{"compound": "CoPt3Ge4", "space_group": "Pm, No. 6", "system": "+1.6% biaxial strain parallel to (010)", "method": "DFT (PBE)", "cell parameter a [Å]": 5.698, "b-axis lattice constant [Å]": 3.609, "cell length c [Å]": 6.257, "ρ [g/cc]": 12.06, "average nearest-neighbor distance [Å]": 2.461, "smallest first-neighbour distance of platinum [Å]": 2.431}
{"compound": "WReO6", "system": "2D form, isotropic in-plane strain of -0.5%", "method": "PET-OMAD-S (machine-learned potential)", "strain energy per atom [meV/atom]": 0.916, "average in-plane stress (tensile positive) [N/m]": -1.695}
{"compound": "HfCoVSi2", "space_group": "I-4m2", "system": "on the lattice of HfCoNiSi2", "method": "DFT (PBE)", "total magnetic moment per atom [Bohr magnetons per atom]": 0.36}
{"compound": "Co7Ge2Si2", "space_group": "P3m1, No. 156", "system": "+1% biaxial strain parallel to (10-10)", "method": "DFT-LDA", "calculated bandgap [eV]": 0.00}
{"compound": "Ga3PAs2", "space_group": "P3m1", "method": "DFT (PBE)", "incompressibility [GPa]": 65}
{"compound": "Al2Ga2SiO8", "space_group": "C2/m, No. 12", "system": "+0.8% [100] uniaxial strain", "method": "DFT (PBEsol)", "V/N [Å^3/atom]": 10.0}
{"compound": "Ga6N5P", "space_group": "Cm, No. 8", "method": "GFN1-xTB (tight binding)", "minimum optical phonon frequency ω_min at the Γ point (imaginary modes negative) [cm⁻¹]": 57.41}
{"compound": "WS2", "system": "sheet, +1.5% biaxial strain in its plane", "method": "HSE06 hybrid DFT", "VBM depth below vacuum [eV]": 6.01}